Crystal & Case & Method & Remark & Core-level In 3d binding-energy shift (relative to its element's mean in the defect-free film, mean over 25 sites where that is In) [eV] & Core-level In 3d binding-energy shift (relative to its element's mean in the defect-free film, lowest of 25 sites where that is In) [eV] & Core-level In 3d binding-energy shift (relative to its element's mean in the defect-free film, highest of 25 sites where that is In) [eV] & Core-level In 3d binding-energy shift (relative to its element's mean in the defect-free film, mean over the 9 sites where it's bonded to 3 O) [eV] & Core-level In 3d binding-energy shift (relative to its element's mean in the defect-free film, mean over the 8 sites where it's bonded to 4 O) [eV] & Core-level In 3d binding-energy shift (relative to its element's mean in the defect-free film, mean over the 6 sites where it's bonded to 5 O) [eV] \\
\hline
amorphous InGaZnO$_{4}$ generated with a cooling rate of 270 K/ps & metal with a share of the trapped electrons at an O vacancy holding one H (charge -1; with two electrons trapped on metals) & LAK ΔSCF on r²SCAN geometries & not checked against measurements; a learned potential made the glass; without the cell's charged background, about 0.2 eV higher per unit of positive charge; most sites may ionize in a larger cell; some sites aren't minima in HSE06; most sites include a lasting rearrangement of the glass; most sites are probably less stable than at charge +1 & -0.38 & -1.00 & 0.41 & -0.37 & -0.46 & -0.45 \\